{"compound": "bare (111)-oriented aluminum surface", "system": "ordered monolayer of the phosphonic acid C18H39O3P (R-PO(OH)2 → RPO3* + H2, R = octadecyl), packing density 3.63 molecules/nm², 1 per supercell", "method": "BEEF-vdW on rev-vdW-DF2 geometries", "remark": "not checked against measurements; a thicker slab binds a little more weakly", "ΔE_rxn per molecule (vs uncoated surface + gas, negative if favourable) [eV]": -4.32}
{"compound": "bare CoSi2(111), ending in a Si-Co-Si trilayer", "system": "ordered monolayer of the carboxylic acid C9H18O2 (R-COOH → RCOO* + ½ H2, R = octyl), packing density 5.47 molecules/nm², 2 per supercell", "method": "rev-vdW-DF2", "remark": "not checked against measurements; includes a rearrangement of the surface", "ΔE_rxn per molecule (vs uncoated surface + gas, negative if favourable) [eV]": -1.03, "monolayer formation energy per unit area from the uncoated surface and the gas (negative if favourable) [eV/nm²]": -5.6}
{"compound": "clean (10-10) facet of GaN", "system": "ordered monolayer of the thiol C4H10S (R-SH → RS* + H*, R = butyl, H* on a surface anion), packing density 4.06 molecules/nm², 2 per supercell", "method": "r2SCAN+rVV10 on rev-vdW-DF2 geometries", "remark": "not checked against measurements", "ΔE_rxn per molecule (vs uncoated surface + gas, negative if favourable) [eV]": -3.16}
{"compound": "clean (10-10) facet of AlN", "system": "ordered monolayer of the phosphonic acid C7H9O3P (R-PO(OH)2 → RPO3H* + H*, R = benzyl, H* on a surface anion), packing density 2.59 molecules/nm², 2 per supercell", "method": "rev-vdW-DF2", "remark": "not checked against measurements; protons moved, so the layer isn't quite the equation's product", "ΔE_rxn per molecule (vs uncoated surface + gas, negative if favourable) [eV]": -7.00, "monolayer formation energy per unit area from the uncoated surface and the gas (negative if favourable) [eV/nm²]": -18.1}
{"compound": "bare (111)-oriented platinum surface", "system": "ordered monolayer of the carboxylic acid C19H38O2 (R-COOH → RCOO* + ½ H2, R = octadecyl), packing density 5 molecules/nm², 1 per supercell", "method": "rev-vdW-DF2", "remark": "not checked against measurements", "ΔE_rxn per molecule (vs uncoated surface + gas, negative if favourable) [eV]": -1.64, "monolayer formation energy per unit area from the uncoated surface and the gas (negative if favourable) [eV/nm²]": -8.2, "work function Φ of the uncoated substrate [eV]": 5.99}
{"compound": "bare Cu(100)", "system": "ordered monolayer of the thiol C11H22S (R-SH → RS* + ½ H2, R = undec-10-enyl), 5.26 molecules per nm², 2 per cell", "method": "optB88-vdW on rev-vdW-DF2 geometries", "remark": "not checked against measurements; without the metal adatoms that real thiolates bind", "ΔE_rxn per molecule (vs uncoated surface + gas, negative if favourable) [eV]": -2.56}
{"compound": "clean Ta-terminated θ-TaN(0001)", "system": "ordered monolayer of the thiol C10H5F17S (R-SH → RS* + ½ H2, R = 1H,1H,2H,2H-perfluorodecyl), packing density 2.69 molecules/nm², 1 per supercell", "method": "rev-vdW-DF2", "remark": "not checked against measurements; the uncoated surface has a lower, rebuilt form", "ΔE_rxn per molecule (vs uncoated surface + gas, negative if favourable) [eV]": -3.61, "monolayer formation energy per unit area from the uncoated surface and the gas (negative if favourable) [eV/nm²]": -9.7}
{"compound": "bare W(110)", "system": "ordered monolayer of the thiol C6HF5S (R-SH → RS* + ½ H2, R = pentafluorophenyl), 3.54 molecules per nm², 2 per cell", "method": "BEEF-vdW on rev-vdW-DF2 geometries", "remark": "not checked against measurements; a packing with broken molecules is lower, so the layer may not last", "ΔE_rxn per molecule (vs uncoated surface + gas, negative if favourable) [eV]": -2.38}
{"compound": "bare (111)-oriented iridium surface", "system": "ordered monolayer of the carboxylic acid C13H23F3O2 (R-COOH → RCOO* + ½ H2, R = 12,12,12-trifluorododecyl), packing density 4.49 molecules/nm², 2 per supercell", "method": "optB88-vdW on rev-vdW-DF2 geometries", "remark": "not checked against measurements; a thicker slab probably binds a little more strongly", "ΔE_rxn per molecule (vs uncoated surface + gas, negative if favourable) [eV]": -2.27}
{"compound": "clean monoclinic WO3(001)", "system": "ordered monolayer of the carboxylic acid C7H5F9O2 (R-COOH → RCOO* + H*, R = 1H,1H,2H,2H-perfluorohexyl, H* on a surface anion), packing density 3.69 molecules/nm², 2 per supercell", "method": "optB88-vdW on rev-vdW-DF2 geometries", "remark": "not checked against measurements; protons moved, so the layer isn't quite the equation's product", "ΔE_rxn per molecule (vs uncoated surface + gas, negative if favourable) [eV]": -2.16}
{"compound": "uncoated rutile-phase SnO2(110)", "system": "ordered monolayer of the alcohol C18H38O (R-OH → RO* + H*, R = octadecyl, H* on a surface anion), packing density 4.66 molecules/nm², 2 per supercell", "method": "r2SCAN+rVV10 on rev-vdW-DF2 geometries", "remark": "not checked against measurements; sensitive to the slab's thickness; protons moved, so the layer isn't quite the equation's product", "ΔE_rxn per molecule (vs uncoated surface + gas, negative if favourable) [eV]": -3.08}
{"compound": "bare Re(0001)", "system": "ordered monolayer of the phosphonic acid C10H6F17O3P (R-PO(OH)2 → RPO3H* + ½ H2, R = 1H,1H,2H,2H-perfluorodecyl), 2.54 molecules per nm², 1 per cell", "method": "BEEF-vdW on rev-vdW-DF2 geometries", "remark": "not checked against measurements", "ΔE_rxn per molecule (vs uncoated surface + gas, negative if favourable) [eV]": -2.29, "work function Φ of the uncoated substrate [eV]": 5.24}
{"compound": "bare (111)-oriented rhodium surface", "system": "ordered monolayer of the phosphonic acid C6H2F5O3P (R-PO(OH)2 → RPO3H* + ½ H2, R = pentafluorophenyl), packing density 2.68 molecules/nm², 1 per supercell", "method": "BEEF-vdW on rev-vdW-DF2 geometries", "remark": "not checked against measurements", "ΔE_rxn per molecule (vs uncoated surface + gas, negative if favourable) [eV]": -1.17, "work function Φ of the uncoated substrate [eV]": 5.35}
{"compound": "bare tetragonal SrTiO3(001), TiO2-ended", "system": "ordered monolayer of the alcohol C12H26O (R-OH → RO* + H*, R = dodecyl, H* on a surface anion), 3.3 molecules per nm², 1 per cell", "method": "r2SCAN+rVV10 on rev-vdW-DF2 geometries", "remark": "not checked against measurements", "ΔE_rxn per molecule (vs uncoated surface + gas, negative if favourable) [eV]": -2.54}
{"compound": "bare (0001)-oriented titanium surface", "system": "ordered monolayer of the phosphonic acid C12H27O3P (R-PO(OH)2 → RPO3H* + ½ H2, R = dodecyl), packing density 3.37 molecules/nm², 1 per supercell", "method": "optB88-vdW on rev-vdW-DF2 geometries", "remark": "not checked against measurements; r2SCAN+rVV10's magnetism here may be an artefact; without spin, though the layer may be magnetic", "ΔE_rxn per molecule (vs uncoated surface + gas, negative if favourable) [eV]": -5.34}
{"compound": "clean monoclinic HfO2(-111)", "system": "ordered monolayer of the carboxylic acid C12H25NO2 (R-COOH → RCOO* + H*, R = 11-aminoundecyl, H* on a surface anion), packing density 4.58 molecules/nm², 2 per supercell", "method": "optB88-vdW on rev-vdW-DF2 geometries", "remark": "not checked against measurements", "ΔE_rxn per molecule (vs uncoated surface + gas, negative if favourable) [eV]": -3.54}
{"compound": "bare (111)-oriented silver surface", "system": "ordered monolayer of the sulfonic acid C6H6O3S (R-SO3H → RSO3* + ½ H2, R = phenyl), packing density 3.97 molecules/nm², 2 per supercell", "method": "BEEF-vdW on rev-vdW-DF2 geometries", "remark": "not checked against measurements", "ΔE_rxn per molecule (vs uncoated surface + gas, negative if favourable) [eV]": -0.82, "work function Φ of the uncoated substrate [eV]": 4.67}
{"compound": "bare β-Ga2O3(010)", "system": "ordered monolayer of the sulfonic acid C10H5F17O3S (R-SO3H → RSO3* + H*, R = 1H,1H,2H,2H-perfluorodecyl, H* on a surface anion), 2.91 molecules per nm², 2 per cell", "method": "BEEF-vdW on rev-vdW-DF2 geometries", "remark": "not checked against measurements; the uncoated surface has a lower, rebuilt form", "ΔE_rxn per molecule (vs uncoated surface + gas, negative if favourable) [eV]": -3.27}
{"compound": "uncoated rutile-phase TiO2(110)", "system": "ordered monolayer of the carboxylic acid C12H22O2 (R-COOH → RCOO* + H*, R = undec-10-enyl, H* on a surface anion), packing density 5.23 molecules/nm², 2 per supercell", "method": "rev-vdW-DF2", "remark": "not checked against measurements; sensitive to the slab's thickness; not every molecule is bonded to the surface; protons moved, so the layer isn't quite the equation's product", "ΔE_rxn per molecule (vs uncoated surface + gas, negative if favourable) [eV]": -2.12, "monolayer formation energy per unit area from the uncoated surface and the gas (negative if favourable) [eV/nm²]": -11.1}
{"compound": "clean (100) facet of TiC", "system": "ordered monolayer of the carboxylic acid C13H26O2 (R-COOH → RCOO* + ½ H2, R = dodecyl), packing density 3.57 molecules/nm², 1 per supercell", "method": "rev-vdW-DF2", "remark": "not checked against measurements", "ΔE_rxn per molecule (vs uncoated surface + gas, negative if favourable) [eV]": -1.97, "monolayer formation energy per unit area from the uncoated surface and the gas (negative if favourable) [eV/nm²]": -7.0, "work function Φ of the uncoated substrate [eV]": 4.72}
{"compound": "bare RuAl(110)", "system": "ordered monolayer of the carboxylic acid C19H38O2 (R-COOH → RCOO* + ½ H2, R = octadecyl), 3.19 molecules per nm², 2 per cell", "method": "r2SCAN+rVV10 on rev-vdW-DF2 geometries", "remark": "not checked against measurements; r2SCAN+rVV10's magnetism here may be an artefact", "ΔE_rxn per molecule (vs uncoated surface + gas, negative if favourable) [eV]": -2.81, "work function Φ of the uncoated substrate [eV]": 4.81}
{"compound": "bare α-Al2O3(1-102)", "system": "ordered monolayer of the carboxylic acid C7H6O2 (R-COOH → RCOO* + H*, R = phenyl, H* on a surface anion), 4.11 molecules per nm², 2 per cell", "method": "rev-vdW-DF2", "remark": "not checked against measurements", "ΔE_rxn per molecule (vs uncoated surface + gas, negative if favourable) [eV]": -3.28, "monolayer formation energy per unit area from the uncoated surface and the gas (negative if favourable) [eV/nm²]": -13.5}
{"compound": "bare TiN(100)", "system": "ordered monolayer of the thiol C12H23F3S (R-SH → RS* + ½ H2, R = 12,12,12-trifluorododecyl), 3.2 molecules per nm², 2 per cell", "method": "optB88-vdW on rev-vdW-DF2 geometries", "remark": "not checked against measurements", "ΔE_rxn per molecule (vs uncoated surface + gas, negative if favourable) [eV]": -2.60}
{"compound": "bare NiAl(110)", "system": "ordered monolayer of the thiol C6HF5S (R-SH → RS* + ½ H2, R = pentafluorophenyl), 2.89 molecules per nm², 1 per cell", "method": "rev-vdW-DF2", "remark": "not checked against measurements", "ΔE_rxn per molecule (vs uncoated surface + gas, negative if favourable) [eV]": -1.38, "monolayer formation energy per unit area from the uncoated surface and the gas (negative if favourable) [eV/nm²]": -4.0, "work function Φ of the uncoated substrate [eV]": 4.91}